DFT results

Compound & Space group & Theory & Remark & Excess enthalpy over a mechanical mixture of Pm Ga$_{4}$TeSe$_{2}$S and Pm Al$_{4}$TeSe$_{2}$S [meV atom⁻¹] \\
\hline
Ga$_{2}$Al$_{2}$TeSe$_{2}$S & Pm & rev-vdW-DF2 & doubtful: it includes the strain energy of another functional's geometry & -27.48 \\
AlGa3TeSe2S & Pm & HISS+SOC & doubtful: it includes the strain energy of another functional's geometry & 4.138 \\